Formula  System  Theory  Remark  Lowest segregation energy E_seg,min with respect to the most stable solute site in bulk Mo (negative if bound) [eV]
B at the Σ13 (510)[001] symmetric tilt grain boundary in bcc Mo  1.32 solute atoms per nm²  RPBE  the same calculation in r2SCAN missed its lab check  -3.63